First-principles data

PdBe4Zn (Pmma), interstitial H by DFT-r2SCAN → change in total magnetic moment of the cell on adding one H atom 0.00 μ_B
HfGe (Fm-3m), compare: mixture by RPBE → RPBE equilibrium volume 20.59 Å^3/atom, formation energy computed using the RPBE functional -0.552 eV per atom
W3SeS5 (C2/m) by HSE06+D3 → calculated energy band gap 1.21 eV
Hf9N10H2 (P-1) by DFT-r2SCAN → mass per unit volume 12.55 g/cm³, formation energy with respect to competing phases 126 meV atom⁻¹, cohesion energy 6.85 eV per atom, DOS(E_F) 0.24 per eV per atom
Pb6Sc7Hf8N12 (P-3m1), (0001) surface by DFT-r2SCAN (remark: on the second side of (0001), next to Pb) → DFT-r2SCAN reaction barrier for H2 dissociation starting from the free molecule and clean surface 2.13 eV, DFT-r2SCAN energy of side-by-side H2 dissociation products 1.91 eV, energy of the H2 dissociation transition state with the r2SCAN functional 2.13 eV
TlHf9TaO21 (P-1) by DFT-r2SCAN → mean atomic volume 12.2 Å^3/atom
SrIn14TcO24 (P-1) by DFT-r2SCAN (remark: the magnetic order is undecided) → net magnetization 0.07 μB per atom
Cs3W2Si2N8 (P-4m2), (100) surface by DFT-r2SCAN → surface energy γ 0.98 J m-2